Calculated properties

Formula & Method & Remark & Neutral defect formation energy referenced to N2 gas and solid Se [eV] \\
\hline
N_Se–V_Se complex with both defects in the same Se plane of free-standing monolayer 2H-MoSe2 & r2SCAN+rVV10 & not checked against measurements & 4.23 \\